Simulation summary

| crystal | case | functional | remark | transition-state destabilization relative to the clean surface, both energies referenced to the gas (positive = less stable) [eV] |
|---|---|---|---|---|
| reaction MoH2Cp2* → MoH2(cyclo[CCHCHCHCH])(Cp)* + H* on Si-terminated tetragonal MoSi2(112) precovered with 3.6 N(CH3)2 per nm² | 1.65 nm² cell | optB88-vdW//rev-vdW-DF2 | the same calculation in rev-vdW-DF2 missed its lab check on clean surfaces' barriers; it binds differently on the clean surface | 0.97 |
| Co(CO)3(NO)* → Co(CO)2(NO)* + CO* on Si-terminated CoSi2(111) with 5.4 CH3 nm⁻² preadsorbed | 1.12 nm² cell | r2SCAN+rVV10//rev-vdW-DF2 | the same calculation in rev-vdW-DF2 missed its lab check on clean surfaces' barriers; the surface itself rearranges; it binds differently on the clean surface; the clean surface's value is doubtful | -0.40 |
| the reaction RhCp(CO)2* → RhCp(CO)* + CO* on Rh(111) precovered with 5.7 CO per nm² | 1.57 nm² cell | rev-vdW-DF2 | this method missed its lab check on clean surfaces' barriers; the clean surface's value is doubtful | -0.24 |
| MoO2Br2* → MoO2Br* + Br* on Mo(321) precovered with 5.4 Al/nm² | 1.11 nm² cell | rev-vdW-DF2 | this method missed its lab check on clean surfaces' barriers; the clean surface's value is doubtful | 1.30 |
| the reaction CH3CH(CH3)OH* → CH3CH(CH3)O* + H* on Ru(0001) precovered with 1.9 (MeCp) per nm² | 1.59 nm² cell | RPBE//rev-vdW-DF2 | the clean surface's cell may differ in width | 0.09 |
| Ni(CH2CHCH2)2* → Ni(CH2CHCH2)(CH2CHCH)* + H* on Ni-precovered Ni/Si-terminated NiSi(111) (7.8 Ni/nm²) | 1.16 nm² cell | rev-vdW-DF2 | this method missed its lab check on clean surfaces' barriers; the barrier may be far too high, as the path may not begin at the reactant's lowest pose; a lower path, on which other bonds change too, may exist; it binds differently on the clean surface | -0.80 |
| Si2Cl6* → SiCl2SiCl3* + Cl* on Si-precovered Co/Si-terminated CoSi(100) (13.7 Si/nm²) | 1.17 nm² cell | optB88-vdW//rev-vdW-DF2 | the same calculation in rev-vdW-DF2 missed its lab check on clean surfaces' barriers; it binds differently on the clean surface | 1.31 |
| reaction IrCp(CO)2* → IrCp(CO)* + CO* on Ir(111) precovered with 3.7 NH per nm² | 1.61 nm² cell | rev-vdW-DF2 | this method missed its lab check on clean surfaces' barriers; the layer has a lower arrangement that the search missed; the search may have missed a lower arrangement of the layer; it binds differently on the clean surface | 0.78 |
| the reaction AlCl3* → AlCl2* + Cl* on Al-terminated Al3Ti(110) precovered with 8.6 CH3 per nm² | 1.4 nm² cell | r2SCAN+rVV10//rev-vdW-DF2 | the same calculation in rev-vdW-DF2 missed its lab check on clean surfaces' barriers; the layer has a lower arrangement that the search missed; the barrier may be far too high, as the path may not begin at the reactant's lowest pose; the surface itself rearranges; counts from the reactant's rearranged layer; the top may be too high, as its layer is in a higher form than the reactant's; the layer is metastable; only an estimate, as no saddle converged; it binds differently on the clean surface | 2.95 |
| the reaction Si2Cl6* → 2 SiCl3* on Ni-terminated δ-Ni2Si(100) (axes b < a < c) precovered with 13.4 Si per nm² | 1.05 nm² cell | rev-vdW-DF2 | this method missed its lab check on clean surfaces' barriers; a lower path, on which other bonds change too, may exist; only an estimate, as no saddle converged; it binds differently on the clean surface; the clean surface's value is doubtful | 0.92 |
| the reaction SiCH3* → CH3* + Si* on Si-terminated TaSi2(10-12) precovered with 11.8 Si per nm² | 1.53 nm² cell | r2SCAN+rVV10//rev-vdW-DF2 | the same calculation in rev-vdW-DF2 missed its lab check on clean surfaces' barriers; the barrier may be too high, as the path starts above the reactants' lowest state | 0.48 |
| reaction Al(C2H5)3* → Al(C2H5)2* + C2H5* on Al-terminated γ-TiAl(110) precovered with 2.9 CH3CH(CH3)O per nm² | 1.37 nm² cell | rev-vdW-DF2 | this method missed its lab check on clean surfaces' barriers; the saddle has no imaginary mode on a rigid slab; it binds differently on the clean surface | 0.25 |
| reaction Al(CH3CH(CH2)CH3)3* → Al(CH3CH(CH2)CH3)2* + CH3CH(CH2)CH3* on Al-terminated RuAl(100) precovered with 1.9 CH3CH(CH2)CH3 per nm² | 1.61 nm² cell | optB88-vdW//rev-vdW-DF2 | the same calculation in rev-vdW-DF2 missed its lab check on clean surfaces' barriers; the clean surface was searched harder than the layer | -0.04 |
| the reaction Rh(CH2CHCH2)(CO)2* → Rh(CH2CHCH2)(CO)* + CO* on Si-terminated MnP-type RhSi(011) (axes b < a < c) precovered with 3.8 CH2CHCH2 per nm² | 1.58 nm² cell | r2SCAN+rVV10//rev-vdW-DF2 | the same calculation in rev-vdW-DF2 missed its lab check on clean surfaces' barriers; the layer has a lower arrangement that the search missed; the layer rearranges into a higher form than its reference, and a lower one may exist; the clean surface's value is doubtful | 0.89 |
| reaction ScCp2Cl* → ScCpCl* + (Cp)* on Al/Sc-terminated Al3Sc(111) precovered with 15.3 Al per nm² | 2.03 nm² cell | optB88-vdW//rev-vdW-DF2 | the same calculation in rev-vdW-DF2 missed its lab check on clean surfaces' barriers; the surface itself rearranges; the layer rearranges into a higher form than its reference, and a lower one may exist; only an estimate, as no saddle converged; it binds differently on the clean surface; DFT didn't follow the whole path; the clean surface's value is doubtful | 0.52 |
| reaction Ni(CH2CHCH2)(Cp)* → Ni(CH2CHCH)(Cp)* + H* on Si-terminated NiSi2(111) precovered with 7.8 Cl per nm² | 1.15 nm² cell | optB88-vdW//rev-vdW-DF2 | the same calculation in rev-vdW-DF2 missed its lab check on clean surfaces' barriers; the surface itself rearranges; the layer rearranges into a higher form than its reference, and a lower one may exist; it binds differently on the clean surface | 1.94 |
| reaction Cu(hfac)(vtms)* → Cu(CF3C(O)CC(CF3)O)(vtms)* + H* on Al-terminated θ-CuAl2(001) precovered with 13.7 H per nm² | 1.83 nm² cell, hfac: hexafluoroacetylacetonate, vtms: vinyltrimethylsilane, SiC5H12 | rev-vdW-DF2 | this method missed its lab check on clean surfaces' barriers; the barrier may be far too high, as the path may not begin at the reactant's lowest pose; the surface itself rearranges; the layer rearranges into a higher form than its reference, and a lower one may exist; may include a further rebuilding of the surface; the clean surface was searched harder than the layer; it binds differently on the clean surface | 2.12 |
| reaction H2* → 2 H* on Ru/Si-terminated CsCl-type RuSi(110) precovered with 14.4 Si per nm² | 0.97 nm² cell | rev-vdW-DF2 | this method missed its lab check on clean surfaces' barriers; it binds differently on the clean surface | 1.08 |
| WOF4* → WOF3* + F* step on Si-terminated t-WSi2(112) at a N(CH3)2 precoverage of 3.2 nm⁻² | 1.24 nm² cell | r2SCAN+rVV10//rev-vdW-DF2 | the same calculation in rev-vdW-DF2 missed its lab check on clean surfaces' barriers; DFT didn't follow the whole path; the clean surface's value is doubtful | 0.50 |
| reaction Rh(Cp)* → Rh(cyclo[CCHCHCHCH])* + H* on Al/Rh-terminated RhAl(110) precovered with 4.9 AlCl per nm² | 1.01 nm² cell | r2SCAN+rVV10//rev-vdW-DF2 | the same calculation in rev-vdW-DF2 missed its lab check on clean surfaces' barriers | -1.22 |
| reaction AlH3(N(CH3)3)* → AlH2(N(CH3)3)* + H* on Al-terminated Al3Ta(110) precovered with 8.6 CH3O per nm² | 1.4 nm² cell | rev-vdW-DF2 | this method missed its lab check on clean surfaces' barriers; the layer has a lower arrangement that the search missed; the surface itself rearranges; the layer rearranges into a higher form than its reference, and a lower one may exist; only an estimate, as no saddle converged; it binds differently on the clean surface; the clean surface's value is doubtful | 1.64 |
| reaction Si2H6* + Cl* → SiH3SiH2* + HCl* on Si-terminated IrSi(011) (axes b < a < c) precovered with 8.9 Cl per nm² | 1.57 nm² cell | RPBE//rev-vdW-DF2 | it binds differently on the clean surface | 2.31 |
| reaction Al(C2H5)3* → Al(C2H5)2* + C2H5* on Al/Ni-terminated NiAl(110) precovered with 2.4 dmap per nm² | 1.64 nm² cell, dmap: 1-dimethylamino-2-propoxide | r2SCAN+rVV10//rev-vdW-DF2 | the same calculation in rev-vdW-DF2 missed its lab check on clean surfaces' barriers; the layer has a lower arrangement that the search missed; the saddle has no imaginary mode on a rigid slab; it binds differently on the clean surface; the clean surface's cell may differ in width | 1.18 |